DFT results

| crystal | system | functional | shortest Ta-Ta bond length in the cluster [Å] | minimum distance to surface S atoms [Å] | net atomic charge summed over the cluster, Bader method [e] | cluster net spin magnetic moment from Hirshfeld analysis [μ_B] | cluster–support adhesion energy, E_adh (gas-phase cluster fixed in the adsorbed geometry as reference, positive for binding) [eV] |
|---|---|---|---|---|---|---|---|
| Ta_2 cluster on a 1T-HfS2 monolayer | lowest-energy 2D structure, lying flat | r2SCAN+rVV10 | 2.64 | 2.35 | 1.79 | 0.6 | 6.69 |